Sc7GaN8 (C2/m, monoclinic) by HISS -> theoretical widest gap near the Fermi level 1.824 eV, theoretical gap between filled and empty levels 1.824 eV
KAuCdS2(010) surface (P2/c, monoclinic), 10.7 Å film by hybrid DFT (HSE06) -> surface energy 0.4 J/m2
V4C3 (Cmmm, orthorhombic), neutral H interstitial, 28-atom cell, C-rich by hybrid DFT (HSE06) (remark: doubtful: it includes the strain energy of another functional's geometry) -> formation energy -0.5 eV
Zn8S3Se2Te3 (Pm, monoclinic), neutral Te vacancy (site 3 of 3), 32-atom cell, from the pure elements by DFT (PBEsol) -> formation energy 2.6 eV
MgCd4Zn3S8 (Cm, monoclinic), Cu-on-Cd substitution (site 3 of 4), 25% Cu by SG4 -> theoretical widest gap near the Fermi level 1.250 eV, theoretical gap between filled and empty levels 0.000 eV
CaMnF6 (Fm-3m, cubic) by DFT (r2SCAN) -> formation energy -3.3 eV/atom
Ba2OTe (P4/nmm), P substituting for O, 1 in 8 by AK13 -> theoretical gap between filled and empty levels 1.218 eV
PdPt3Cu4 (Im-3m, cubic) by hybrid DFT (HSE06) -> theoretical band gap 0.0 eV